DFT results

## BiTe7S16 [R-3m]
HSE06+D3 results
volume per atom: 23.4 Å³/atom

## SmPt4Al6 [P-6m2], (20-21) surface
r2SCAN results
E$_{surf}$: 1.47 J/m2

## Ba$_{2}$NbO(PO$_{4}$)$_{2}$F [P2$_{1}$, no. 4]
r2SCAN results
D$_{calc}$: 4.27 g/cc
energy above the lowest-energy combination of other phases: -10 meV per atom
cohesive energy per atom: 5.97 eV per atom

## UCoNi [Imma]
r2SCAN results
elongation of the crystal's equilibrium form: 1.01
flatness of the Wulff construction: 1.085
area-weighted mean surface energy from the Wulff construction: 1.93 J/m2
formation energy of a 5 nm nanoparticle: 0.068 eV per atom
sphericity (Wulff construction): 0.97

## ordered Hf$_{0.5}$Zr$_{0.5}$Ru [Fm$\bar{3}$m, no. 225]
r2SCAN results
volume per atom: 17.1 Å³/atom

## nickel monosilicide [Pmmn, no. 59], Sb at infinite dilution
r2SCAN results
Sb solution enthalpy: 2.21 eV
solution energy of Sb referenced to its chemical potential at saturation: 2.21 eV
Sb impurity relaxation volume Ω$_{rel}$: 11.1 Å^3
change in heat of solution ΔH$_{sol}$ on going from the elemental reference to saturation: 0.00 eV

## CoIr3 [P63/mmc]
r2SCAN results
volume per atom: 13.6 Å³/atom

## Co16FeGe7O32 [P-43m]
r2SCAN results
formation enthalpy: -1.45 eV per atom